Calculated properties

| Compound | Symmetry | Method | Result |
|---|---|---|---|
| Bi₃InMo₂O₁₂ | No. 15 | r2SCAN | 6s-projected electron count per Bi site in the occupied bands 1.8; centre of gravity of the occupied Bi 6s states with respect to the top of the valence band -7.74 eV; 6p-projected electron count per Bi site in the occupied bands 1.2; centre of gravity of the occupied Bi 6p states with respect to the top of the valence band -3.52 eV; 5s-projected electron count per In site in the occupied bands 0.6; centre of gravity of the occupied In 5s states with respect to the top of the valence band -4.72 eV |
| BaSr₂PtO₆ | No. 14 | r2SCAN | volume per atom 15.7 A^3/atom |